A neutral Sc-site vacancy (V(Sc)) in hexagonal ScAuGe [P6_3mc] (36-atom cell, from the pure elements) was studied in PBEsol, where its formation energy equals 2.6 eV. A neutral W-site vacancy (V(W)) (next to 8 Ge and 2 Si) in monoclinic WGeSi [Cm] (36-atom cell, from the pure elements) was studied in PET-MAD-S 1.6 (machine-learned potential), where its formation energy equals 2.0 eV. Within r2SCAN, a neutral Sb interstitial in Ga7PAs5Sb [Cm] (42-atom cell, from the pure elements) is found to have a formation energy of 4.4 eV. A neutral C self-interstitial (C(i)) in monoclinic GeSi4C4Sn [Cm] (30-atom cell, from the pure elements) was studied in r2SCAN, where its formation energy equals 3.1 eV. A neutral N-site vacancy (V(N)) (site 3 of 4) in trigonal Sn3N4 [P31c] (28-atom cell, N-rich) was studied in LDA (remark: doubtful: it includes the strain energy of another functional's geometry), where its formation energy equals 2.0 eV. A neutral P-site vacancy (V(P)) in triclinic AlGa3PAs2Sb [P1] (32-atom cell, from the pure elements) was studied in r2SCAN+D3(BJ)-ATM (remark: doubtful: it includes the strain energy of another functional's geometry), where its formation energy equals 3.8 eV. Within SevenNet-l3i5 (machine-learned potential), neutral Ni on the Ta site (Ni(Ta)) in cubic TiTaNi4 [F-43m] (24-atom cell, from the pure elements) is found to have a formation energy of 0.2 eV. A neutral Zn-site vacancy (V(Zn)) in trigonal ZnGeN2 [P3m1] (36-atom cell, from the pure elements) was studied in PET-OMat-S (machine-learned potential), where its formation energy equals 3.8 eV. A neutral Hg-site vacancy (V(Hg)) (site 1 of 2) in monoclinic Hg2Zn3S5 [Cm] (30-atom cell, from the pure elements) was studied in PET-OMAD-S (machine-learned potential), where its formation energy equals 2.0 eV. A neutral P vacancy in Ag3PO4 [P-43n] (32-atom cell, from the pure elements) was studied in PBEsol, where its formation energy equals 11.8 eV. A neutral P-site vacancy (V(P)) in hexagonal NbP [P-6m2] (36-atom cell, P-rich) was studied in SevenNet-l3i5 (machine-learned potential), where its formation energy equals 3.2 eV. A neutral Mo vacancy in Na2MoO4 [Fd-3m] (28-atom cell, from the pure elements) was studied in vdW-DF (remark: doubtful: it includes the strain energy of another functional's geometry), where its formation energy equals 16.0 eV. A neutral N vacancy (site 1 of 2) in β-Si3N4 [P63/m] (28-atom cell, Si-rich) was studied in PBE+D3 (remark: doubtful: it includes the strain energy of another functional's geometry), where its formation energy equals 3.8 eV. A neutral Si-site vacancy (V(Si)) (site 3 of 3) in monoclinic Ge7Si3 [Cm] (30-atom cell, Si-rich) was studied in PBEsol, where its formation energy equals 2.5 eV. A neutral H interstitial in W [Im-3m] (32-atom cell, from the pure elements) was studied in PBE (remark: doubtful), where its formation energy equals 0.9 eV. Within MACE-MPA-0 (machine-learned potential), a neutral N-on-C antisite in Hf2CN [R-3m] (52-atom cell, from the pure elements) is found to have a formation energy of -1.7 eV. Within vdW-DF-cx, a neutral As-site vacancy (V(As)) (site 2 of 6) in monoclinic GaAlAs2 [Cm] (36-atom cell, from the pure elements) (remark: doubtful: it includes the strain energy of another functional's geometry) is found to have a formation energy of 3.5 eV. Within LDA, a neutral Si-on-Ru antisite in RuPdSi4 [R-3m] (24-atom cell, from the pure elements) (remark: doubtful: it includes the strain energy of another functional's geometry) is found to have a formation energy of 1.6 eV. A neutral Se-site vacancy (V(Se)) (site 2 of 5) in monoclinic Hf3SSe5 [Cm] (27-atom cell, from the pure elements) was studied in optB88-vdW (remark: doubtful: it includes the strain energy of another functional's geometry), where its formation energy equals 3.6 eV. A neutral N-site vacancy (V(N)) (next to 1 Ga and 3 In) in trigonal InGaN2 [P3m1] (36-atom cell, from the pure elements) was studied in r2SCAN+D4 (remark: doubtful: it includes the strain energy of another functional's geometry), where its formation energy equals 2.0 eV. A neutral O vacancy (site 3 of 6) in HfZr3O8 [Pmm2] (24-atom cell, from the pure elements) was studied in PBE, where its formation energy equals 5.8 eV. Within r2SCAN, a neutral Si-site vacancy (V(Si)) (next to 2 Si, 3 Ti and 4 Zr) in orthorhombic ZrTiSi2 [Pmn2_1] (32-atom cell, from the pure elements) (remark: doubtful: it includes the strain energy of another functional's geometry) is found to have a formation energy of 2.9 eV. Within PBE, a neutral Zr-site vacancy (V(Zr)) in tetragonal HfTiZr2O8 [P-42m] (24-atom cell, from the pure elements) is found to have a formation energy of 16.3 eV. Within MACE-MPA-0 (machine-learned potential), neutral S on the Te site (S(Te)) (9-fold site) in monoclinic PtPdTe2S2 [Pm] (24-atom cell, from the pure elements) (remark: doubtful: it includes the strain energy of another functional's geometry) is found to have a formation energy of 0.1 eV.